Sr2HfSe4 in I4/mmm
functional: PET-MAD-S 1.6 (machine-learned potential)
shear modulus (Hill average): 25.63 GPa
Young's modulus (Hill average): 66.28 GPa
elastic constant C11: 109.5 GPa
elastic constant C12: 20.51 GPa
elastic constant C13: 30.48 GPa
elastic constant C33: 99.03 GPa

Cu2ZnGaTe4 in I-4, -0.5% uniaxial strain along [100]
functional: GGA-PBEsol
calculated band gap: 0.00 eV

Bi4S2SeTe3 in Imm2
functional: GGA-PBEsol
energy of formation: -0.06 eV/atom

C8H20Cu2I2N4S4 in P-1
functional: HSE06+D3
longest distance from N to its first shell of neighbours: 1.017 Å

C12F8N4S2 in C2/m
functional: r²SCAN+D3(BJ)
energy of formation: -0.33 eV/atom

In2CuMnS4 in Amm2
functional: HSEsol
net moment: 0.53 μB/atom

CsS3Cl in R3m
functional: GGA-PBEsol
remark: without LO-TO splitting
top optical phonon: 512 cm-1

C3H20N4S10 in Fmm2, at 1.5 GPa
functional: rVV10
volume: 12.5 Å³/atom